Calculated properties

DD-PBE0 on HSE06 geometries gives a magnesium–carbon defect pair (Mg_{Hf}–C_{O}) in hafnia (HfO2) (Pca2_1, #29) (charge +1, spin 1/2, on the O site with 3 Hf at a mean 2.10 Å, about C1 symmetry, nucleus: O with 4 Hf at 2.09 to 2.29 Å, 2.59 Å from the atom with the most spin) (remark: the electron may be partly the host's own) an a_iso(¹⁷O) of -9.13 MHz, an axial component of the ¹⁷O hyperfine tensor, (A∥ − A_iso)/2 of -3.36 MHz, an oxygen-17 quadrupole coupling constant (QCC) of -1.26 MHz and a spin-up minus spin-down electron count in the atom's Voronoi cell of 0.025 electrons.

PBEsol on HSE06 geometries gives a hydrogen–calcium defect pair (H_{i}–Ca_{Al}) in α-aluminum oxide (R-3c, #167) (charge -1, spin 1/2, about C1 symmetry, nucleus: O with 4 Al at 1.86 to 1.98 Å and 1 H at 2.06 Å, 2.06 Å from the atom with the most spin, the higher in isotropic coupling's size of 2 such) (remark: this charge is never the stable one) an a_iso(¹⁷O) of -35.1 MHz, an axial component of the ¹⁷O hyperfine tensor, (A∥ − A_iso)/2 of -8.76 MHz, an oxygen-17 quadrupole coupling constant (QCC) of 2.08 MHz and a spin-up minus spin-down electron count in the atom's Voronoi cell of 0.051 electrons.